First-principles data

1. L10 PtZn [P4/mmm]: linear response in PBEsol total EPC strength 0.15
2. A15 Cr$_{3}$Si: linear response in PBEsol total EPC strength 0.34